ScAgSe2 (P-3m1), (10-10)-oriented surface, film 6.7 angstroms in thickness
functional: HSE06
electron affinity: 3.7 eV

Ga5N2As2Sb (R3m), (11-20)-oriented surface, film 7.4 angstroms in thickness
functional: r2SCAN+D3(BJ)
electron affinity: 3.7 eV

FrRb4H5 (Immm), (100)-oriented surface, film 6.4 angstroms in thickness
functional: r²SCAN
electron affinity: 0.8 eV

Mg2Al2S3Te2 (P-3m1), atomically thin sheet, 2 layers thick
functional: r2SCAN+D3(BJ)
electron affinity: 2.8 eV

KLiS, (100) slab, thickness: approx. 13 Å
functional: HSE06
electron affinity: 1.3 eV

PtPS (P213), (001)-oriented surface, film 11.6 angstroms in thickness
functional: HSE06
remark: doubtful: this k-mesh is coarse for a metal
electron affinity: 5.3 eV

KHSe3 (P-1), (100) surface, 6.3 Å film
functional: BEEF-vdW
electron affinity: 3.7 eV

double perovskite La2ZnTiO6, (010)-oriented surface, film 8.4 angstroms in thickness
functional: r2SCAN+rVV10
electron affinity: 2.7 eV

Fr2KAlCl6 (Fm-3m), (110)-oriented surface, film 15.0 angstroms in thickness
functional: N12-SX
electron affinity: 1.8 eV

MgSn3O4, atomically thin sheet
functional: LAK
remark: doubtful
electron affinity: 2.2 eV

Tl2Pb2Se3 (C2/m), (110)-oriented surface, film 4.1 angstroms in thickness
functional: PBEsol
electron affinity: 3.7 eV

RbLiHgF6 (P312), (11-20)-oriented surface, film 5.4 angstroms in thickness
functional: r²SCAN
electron affinity: 7.3 eV

K2CuCoH6, (11-20) slab, approximately 11 Å thick, indexed in the unit cell of the ordered structure
functional: r²SCAN
electron affinity: 1.9 eV

ordered PtS1.5Se0.5 (C2/m), atomically thin sheet, 1-layer slab
functional: r2SCAN+D3(BJ)
electron affinity: 4.5 eV

CaSn2Te3 (P-3m1), (10-10)-oriented surface, film 15.4 angstroms in thickness
functional: TASK
electron affinity: 3.5 eV

Sb2SSeTe (Cm), sheet, 2 layers
functional: rVV10
remark: doubtful
electron affinity: 5.4 eV

Pb3CdS4 (Imm2), (100) surface, 8.1 Å film
functional: SG4
electron affinity: 3.2 eV

YMoN3 (P21/m), (110)-oriented surface, film 8.9 angstroms in thickness
functional: HSE06
electron affinity: 3.6 eV

Pb2CdSnSe4 (R3m), (11-20)-oriented surface, film 8.4 angstroms in thickness
functional: r²SCAN
electron affinity: 3.5 eV

YAgSnTe3 (P21/m), (100)-oriented surface, film 8.5 angstroms in thickness
functional: r²SCAN
electron affinity: 3.7 eV

SrTiN2, (100) slab, roughly 10 Å in thickness, outermost Ti sites occupied by Ge
functional: mTASK
electron affinity: 2.0 eV

IrSbP (P21/c), (010)-oriented surface, film 12.3 angstroms in thickness
functional: PBEsol
electron affinity: 4.8 eV

Li2PtF6 (P42/mnm), (100) surface, 7.0 Å film
functional: r²SCAN
electron affinity: 8.1 eV

MoSSe, P_Se center in a sheet, 1 out of 12
functional: r²SCAN
electron affinity: 5.4 eV